Calculated properties

formula & case & functional & B-O distance at the transition state (a bond that the reaction forms) [Å] & H-O distance at the transition state (a bond that the reaction forms) [Å] & H-Cl distance at the transition state (a bond that the reaction forms) [Å] & O-H distance at the transition state (a bond that the reaction breaks, shorter of two) [Å] & O-H distance at the transition state (a bond that the reaction breaks, longer of two) [Å] & B-Cl distance at the transition state (a bond that the reaction breaks) [Å] \\
\hline
(101) face of α-cristobalite (SiO2) bearing 4.9 single silanols (≡Si–OH) per square nanometre & reaction O-BCl(OH)* + H2O → O-B(OH)2* + HCl (co-reactant's ligand exchange; following O-H* + BCl3 → O-BCl2* + HCl and then O-BCl2* + H2O → O-BCl(OH)* + HCl; the grafted B is bonded to one O of the surface), 1.63 nm² surface cell & r2SCAN+rVV10 & 1.46 & 1.24 & 1.76 & 1.07 & 1.18 & 2.91 \\